DFT results

crystal & symmetry & case & functional & remark & result \\
\hline
α-GeTe & R3m, rhombohedral & interstitial nickel & hybrid DFT (HSE06) & - & nearest-neighbour Ni–Ge distance, charge state +1 2.56 Å; nearest-neighbour Ni–Ge distance, charge state 0 2.32 Å \\
zincblende SiGe & - & complex of substitutional gallium on the silicon site and a silicon vacancy defect, ordered alloy, total magnetic moment 1 μB for q = -2 and 0 μB for q = -3 & DFT (r2SCAN) & the same atoms are lower as another defect; the pair isn't bound at some charges; one charge would lose its carrier to a band; such barriers missed their lab check, and real ones can be far lower & classical barrier for electron capture at charge state -2 (configuration-coordinate diagram) 0.08 eV; Marcus barrier for conduction-band electron capture by the -2 charge state 0.09 eV; Marcus activation energy for hole capture by the defect in charge state -3 1.28 eV \\
wurtzite-structure AlN containing 16.7 at.% gallium and 16.7 at.% gadolinium relative to total cations & - & 0 GPa, Al32Ga8Gd8N48 quasirandom supercell, single configuration, one polar domain & hybrid DFT (HSE06) & the same calculation in r2SCAN+rVV10 missed its lab check & piezoelectric strain coefficient d33 7.5 pm/V; piezoelectric strain coefficient d31 -3.3 pm/V; piezoelectric strain coefficient d15 -4.3 pm/V; thin-film piezoelectric coefficient d33,f along c, substrate-clamped 5.03 pm/V \\
SiCl2I2 adsorbed on Si-terminated IrSi(011) (axes b < a < c) & - & - & rev-vdW-DF2 & this method missed its lab check & adsorption energy E_ads (negative = bound) -0.83 eV; formation energy relative to HCl(g), SiH4(g), HI(g) and H2(g) -3.69 eV \\
NO on Si-terminated NiSi2(111) & - & - & r2SCAN+rVV10//rev-vdW-DF2 & the same calculation in rev-vdW-DF2 missed its lab check on binding energies; the surface itself rearranges & harmonic free energy of adsorption at 10 Pa and 200 °C -0.14 eV; harmonic free energy of adsorption at 10 Pa and 300 °C 0.12 eV; harmonic free energy of adsorption at 10 Pa and 400 °C 0.39 eV \\
Dy2O3 & Ia-3 & As on O's site & hybrid DFT (HSE06) & - & nearest-neighbour As–O distance, charge state +5 1.75 Å; distance of the As atom from the lattice site, charge +5 2.25 Å; nearest-neighbour As–O distance, charge state +3 1.82 Å; distance of the As atom from the lattice site, charge +3 2.19 Å; nearest-neighbour As–O distance, charge state +1 1.89 Å; distance of the As atom from the lattice site, charge +1 1.38 Å \\
the gas-phase reaction SeH(OH) → Se + H2O & - & - & r2SCAN-D4//PBE0-D3(BJ) & not checked against measurements & heat of reaction at 298 K (ΔH, negative if exothermic) 87.9 kJ mol⁻¹ \\
gas-phase reaction SbH3 + HF → SbH2F + H2 & - & - & r2SCAN-D4//PBE0-D3(BJ) & not checked against measurements & heat of reaction at 298 K (ΔH, negative if exothermic) -23.1 kJ mol⁻¹ \\
bare NiSi(010), in the setting Pnma, whose b is the shortest axis & - & surface Ni atom (bonded to 4 Si, and to 2 C of the adsorbate; 0.2 Å above the adsorbate-free surface's top heavy atom) beside intact adsorbed acetylacetone (enol), coverage 0.89 per nm² & PBEsol ΔSCF on r2SCAN+rVV10 geometries & its lab check passed, but had no case like this; the thin slab distorts; the surface is metastable, as it has a lower form & binding energy offset of the nickel 2p3/2 photoemission peak from the substrate's own peak -0.67 eV \\
free pair of neutral boron and bismuth atoms & - & different orbitals for different spins, lowest state found & scalar-relativistic r2SCAN & - & expectation value of S² at a separation of 1.8 Å 2.01; expectation value of S² at a separation of 2 Å 2.02 \\
the reaction AlH3(N(CH3)3)* → AlH3* + N(CH3)3* on Co(0001) & - & - & harmonic transition-state theory on rev-vdW-DF2 & this method missed its lab check on barriers; it probably has a faster way to split; no saddle, and the path may rise further & log10 of the forward rate coefficient in s⁻¹ at 200 °C -2.1; log10 of the forward rate coefficient in s⁻¹ at 300 °C 0.7; log10 of the forward rate coefficient in s⁻¹ at 400 °C 2.6; common logarithm of the rate constant of the back reaction in s⁻¹ per site, at 300 °C and unit coverages 7.7; log10 of the reactive sticking probability at 300 °C 0.0 \\
hydroxyl-terminated α-Al2O3(0001) at a bridging OH coverage of 15.3 nm⁻² & - & Hf atom (in C3H8HfN; bonded to N, and to 3 O of the surface) of the adsorbed product of the step O-H* + (O)2Hf(NEtMe)2* → (O)3Hf(NEtMe)* + HNEtMe (earlier: Hf(NEtMe)4 binds at O-H and loses NEtMe as HNEtMe, then the grafted group loses NEtMe as HNEtMe to another O-H), θ = 0.73 nm⁻² & r2SCAN ΔSCF on r2SCAN+rVV10 geometries & its lab check passed, but had no case like this; its calibration, in a metal, may not carry over; the product may have lower forms; less sure for a transition metal in a compound & Hf 4f7/2 binding energy (referenced to the vacuum level of the adsorbate-free surface, calibrated to one measured line) 19.61 eV \\
RhH(PF3) adsorbed on Rh(111) & - & - & RPBE//rev-vdW-DF2 & the same calculation in rev-vdW-DF2 missed its lab check; a ligand is bound by another atom than usual & E_form using solid Rh and HF, PH3 and H2 gases as references -1.26 eV \\
Ta(CH2)(CH3) on Al-terminated Al3Ta(110) & - & - & rev-vdW-DF2 & - & d_min(Ta_ads-Ta_surf) 2.63 Å; minimum adsorbate–surface Ta–Al distance 2.72 Å; minimum adsorbate–surface C–Al distance 2.15 Å; longest Ta–C bond in the adsorbed species 2.27 Å; longest C–H bond in the adsorbed species 1.11 Å \\
otherwise clean Si(001)-2×1, strained by −3.0% in its plane & - & reaction BH2* → BH* + H* (decomposition of an adsorbed fragment; the group's H moves to a surface Si atom that is three or more bonds from its site, and its B atom bonds to a surface Si atom that is two bonds from its site) at the two atoms of one dimer (Si-BH2 and Si-H), 2.22 nm² cell & HSE06-D3(BJ)//r2SCAN+rVV10 & r2SCAN+rVV10 missed its lab check on barriers; a state with two lone dangling bonds may have a lower, spin-polarized form; the surface rearranged as it relaxed & activation energy 1.99 eV; reverse barrier 2.31 eV \\
Cp adlayer on silicon-terminated CoSi2(111) & - & slab area 1.49 × 10⁻¹⁴ cm² per cell & r2SCAN+rVV10//rev-vdW-DF2 & not checked against measurements; the thin slab's top layer has slid & ΔE_f per adsorbate at 3.4 nm^-2 vs. CH4(g) and H2(g), mean 6.17 eV \\
single tungsten adatom on the (321) surface of body-centered cubic tungsten & - & ideal, unreconstructed surface & RPBE & the same calculation in r2SCAN missed its lab check & E_m (∥ [-111]) 0.90 eV; total diffusion barrier along [-111] (formation energy plus migration barrier) 1.63 eV \\
amorphous InGaZnO4 (a-InGaZnO4) & - & O atom (bonded to 2 In and 2 Zn; 3.70 Å from the defect) at an O vacancy (charge 0; the missing O was bonded to 1 In and 2 Zn; nearest metals Zn at 1.9 Å, In at 1.9 Å, Zn at 2.3 Å, Ga at 2.8 Å and Ga at 3.0 Å) & LAK on r2SCAN geometries & such values missed their lab check; a learned potential made the glass & C_Q(¹⁷O) 3.06 MHz \\
Cu segregated at the Σ5 (310)[001] symmetric tilt grain boundary in fcc Ir & - & on the most open Ir site of the GB, 1 solute/0.94 nm² & DFT (r2SCAN) & this method missed its lab check & energy of the segregated solute minus that of the solute on a substitutional site in bulk Ir -0.23 eV \\
Bi-doped polar orthorhombic ZrO2 (Pca2₁) with Bi on 18.8% of cation sites and charge-compensating vacancies on 4.69% of O sites & - & 0 GPa, one Zr26Bi6O61 quasirandom supercell, spatially uniform +P to −P switching, cross-plane oxygen motion through Pbcm & DFT (PBEsol) & the same calculation in r2SCAN+rVV10 missed its lab check; a more distorted form of the stress-free polar phase is lower; real films switch at far lower fields & intrinsic coercive field from the maximum slope of the switching path, forward 15.8 MV/cm; theoretical intrinsic coercivity from the steepest slope of the polarization-reversal path, backward 10.7 MV/cm \\
oxygen interstitial close to the SiO2/Si3N4 interface & - & z = 1.9 Å into a-SiO2 (z = 0 at interface 1), nearest bonded atoms 2 Si at q = +2 and 2 Si at q = -2 & hybrid DFT (HSE06) & one site in one model; includes a wider rearrangement of the stack; the defect moves or rebonds away from this site; not converged with the cell's size; this method missed its lab check & U_eff (q = +1) 0.57 eV; U_eff (q = 0) 2.68 eV \\
wurtzite Al0.67Sc0.33N doped with 16.7% Ga on the cation sites & - & (0001) film, ε_xx = ε_yy = -1%, single SQS cell (Al24Sc16Ga8N48) & r2SCAN+rVV10 & - & (Z*_11 + Z*_22)/2 of N, mean, with axis 3 along c -2.77 e; average Born effective charge of N along the c axis -2.91 e \\
gas-phase reaction SiHMe(OEt)2 → SiHMe(OH)(OEt) + C2H4 & - & - & PBE0-D3(BJ) & not checked against measurements & heat of reaction at 298 K (ΔH, negative if exothermic) 68.8 kJ mol⁻¹; reaction entropy change at 298 K, 1 bar 162 J/(mol K) \\
hcp Ru(0001) / melt-quenched TiO (thickness ≈ 4 Å) / hcp Ru(0001) trilayer & - & best of 3 small samples by total energy, bottom/middle/top order, close-packed rows ∥ close-packed rows & PBEsol + Landauer transport & the same calculation in r2SCAN missed its lab check on sharp joins of pure metals; a learned potential made the glass & AR 4.64 fΩ m²; average reflection probability R 88.6 %; specific Landauer conductance (per unit area) 0.1911 ×10¹⁵ S/m² \\